{"formula": "orthorhombic SnGaHf", "sg": "Cmcm", "xc": "DFT-r2SCAN", "bare intraband plasma frequency ħω_p [eV]": 4.96, "lowest of the three principal unscreened plasma energies [eV]": 4.27, "lowest plasmon frequency [eV]": 14.70, "solar-weighted absorptance of an optically thick sample [%]": 43, "fraction of daylight transmitted by a 10-nm-thick film [%]": 16, "spectral width of the hyperbolic regime [eV]": 0.00}
{"formula": "monoclinic Sn2PdCa", "sg": "P2_1/m", "xc": "DFT-r2SCAN", "bare intraband plasma frequency ħω_p [eV]": 4.72, "lowest of the three principal unscreened plasma energies [eV]": 3.38, "lowest plasmon frequency [eV]": 12.49, "solar-weighted absorptance of an optically thick sample [%]": 44, "fraction of daylight transmitted by a 10-nm-thick film [%]": 32, "spectral width of the hyperbolic regime [eV]": 0.00}
{"formula": "Sc4HfCu5", "sg": "P4/mmm", "xc": "DFT-r2SCAN", "bare intraband plasma frequency ħω_p [eV]": 4.70, "lowest of the three principal unscreened plasma energies [eV]": 4.20, "lowest plasmon frequency [eV]": 13.32, "LSPR quality factor −ε′/ε″ (λ = 633 nm)": 0.29, "solar-weighted absorptance of an optically thick sample [%]": 42, "fraction of daylight transmitted by a 10-nm-thick film [%]": 48}
{"formula": "orthorhombic Ir5Sc6Ge", "sg": "Immm", "xc": "DFT-r2SCAN", "bare intraband plasma frequency ħω_p [eV]": 3.61, "lowest of the three principal unscreened plasma energies [eV]": 3.40, "lowest plasmon frequency [eV]": 13.25, "LSPR quality factor −ε′/ε″ (λ = 633 nm)": 0.63, "solar-weighted absorptance of an optically thick sample [%]": 38, "fraction of daylight transmitted by a 10-nm-thick film [%]": 43}
{"formula": "orthorhombic Pd2Mg5Ba", "sg": "Immm", "xc": "DFT-r2SCAN", "bare intraband plasma frequency ħω_p [eV]": 4.84, "lowest of the three principal unscreened plasma energies [eV]": 4.52, "lowest plasmon frequency [eV]": 8.57, "LSPR quality factor −ε′/ε″ (λ = 633 nm)": 1.7, "solar-weighted absorptance of an optically thick sample [%]": 23, "fraction of daylight transmitted by a 10-nm-thick film [%]": 43}
{"formula": "epsilon-Fe2N", "sg": "P-31m", "xc": "DFT-r2SCAN", "bare intraband plasma frequency ħω_p [eV]": 2.71, "lowest plasmon frequency [eV]": 12.00, "solar-weighted absorptance of an optically thick sample [%]": 46, "fraction of daylight transmitted by a 10-nm-thick film [%]": 26, "mean imaginary part of the interband dielectric function from 800 to 2500 nm": 34}
{"formula": "orthorhombic Ga3IrSr4", "sg": "Pmm2", "xc": "DFT-r2SCAN", "bare intraband plasma frequency ħω_p [eV]": 2.57, "lowest of the three principal unscreened plasma energies [eV]": 2.01, "lowest plasmon frequency [eV]": 10.56, "solar-weighted absorptance of an optically thick sample [%]": 49, "fraction of daylight transmitted by a 10-nm-thick film [%]": 37, "spectral width of the hyperbolic regime [eV]": 0.00}
{"formula": "Sc6FeGe2", "sg": "P-62m", "xc": "DFT-r2SCAN", "bare intraband plasma frequency ħω_p [eV]": 1.54, "lowest of the three principal unscreened plasma energies [eV]": 1.13, "lowest plasmon frequency [eV]": 14.90, "solar-weighted absorptance of an optically thick sample [%]": 48, "fraction of daylight transmitted by a 10-nm-thick film [%]": 31, "spectral width of the hyperbolic regime [eV]": 0.00}
{"formula": "tetragonal Sn3Pt12Hf", "sg": "P4/mmm", "xc": "DFT-r2SCAN", "bare intraband plasma frequency ħω_p [eV]": 1.99, "lowest of the three principal unscreened plasma energies [eV]": 1.72, "lowest plasmon frequency [eV]": 22.70, "solar-weighted absorptance of an optically thick sample [%]": 43, "fraction of daylight transmitted by a 10-nm-thick film [%]": 11, "spectral width of the hyperbolic regime [eV]": 0.00}
{"formula": "hexagonal Al3AuSc3Ge2", "sg": "P-62m", "xc": "DFT-r2SCAN", "bare intraband plasma frequency ħω_p [eV]": 3.19, "lowest of the three principal unscreened plasma energies [eV]": 2.05, "lowest plasmon frequency [eV]": 15.53, "solar-weighted absorptance of an optically thick sample [%]": 46, "fraction of daylight transmitted by a 10-nm-thick film [%]": 21, "spectral width of the hyperbolic regime [eV]": 0.00}
{"formula": "ZrNiPdZn", "sg": "F-43m", "xc": "DFT-r2SCAN", "bare intraband plasma frequency ħω_p [eV]": 4.97, "lowest plasmon frequency [eV]": 8.70, "solar-weighted absorptance of an optically thick sample [%]": 41, "fraction of daylight transmitted by a 10-nm-thick film [%]": 30, "mean imaginary part of the interband dielectric function from 800 to 2500 nm": 33}
{"formula": "rhombohedral Ti5C3As2", "sg": "R-3m", "xc": "DFT-r2SCAN", "bare intraband plasma frequency ħω_p [eV]": 3.69, "lowest plasmon frequency [eV]": 21.56, "solar-weighted absorptance of an optically thick sample [%]": 46, "fraction of daylight transmitted by a 10-nm-thick film [%]": 26, "spectral width of the hyperbolic regime [eV]": 0.00, "mean imaginary part of the interband dielectric function from 800 to 2500 nm": 30}
{"formula": "rhombohedral AlCuPdLa", "sg": "R3m", "xc": "DFT-r2SCAN", "bare intraband plasma frequency ħω_p [eV]": 4.92, "lowest of the three principal unscreened plasma energies [eV]": 3.19, "lowest plasmon frequency [eV]": 12.18, "LSPR quality factor −ε′/ε″ (λ = 633 nm)": 0.60, "solar-weighted absorptance of an optically thick sample [%]": 38, "fraction of daylight transmitted by a 10-nm-thick film [%]": 41}
{"formula": "orthorhombic Zn2Au2Ag3", "sg": "Immm", "xc": "DFT-r2SCAN", "bare intraband plasma frequency ħω_p [eV]": 7.70, "lowest of the three principal unscreened plasma energies [eV]": 7.33, "LSPR quality factor −ε′/ε″ (λ = 633 nm)": 1.7, "solar-weighted absorptance of an optically thick sample [%]": 19, "fraction of daylight transmitted by a 10-nm-thick film [%]": 36, "spectral width of the hyperbolic regime [eV]": 0.00}
{"formula": "orthorhombic Pt2Ca3Sr", "sg": "Pmc2_1", "xc": "DFT-r2SCAN", "bare intraband plasma frequency ħω_p [eV]": 2.50, "lowest plasmon frequency [eV]": 9.59, "LSPR quality factor −ε′/ε″ (λ = 633 nm)": 0.76, "solar-weighted absorptance of an optically thick sample [%]": 43, "fraction of daylight transmitted by a 10-nm-thick film [%]": 45, "spectral width of the hyperbolic regime [eV]": 0.00}
{"formula": "ScSnO2", "sg": "R-3m", "xc": "DFT-r2SCAN", "bare intraband plasma frequency ħω_p [eV]": 6.01, "lowest of the three principal unscreened plasma energies [eV]": 1.08, "lowest plasmon frequency [eV]": 3.33, "width of the transparency window above the plasmon [eV]": 0.00, "LSPR quality factor −ε′/ε″ (λ = 633 nm)": 6.1, "solar-weighted absorptance of an optically thick sample [%]": 35}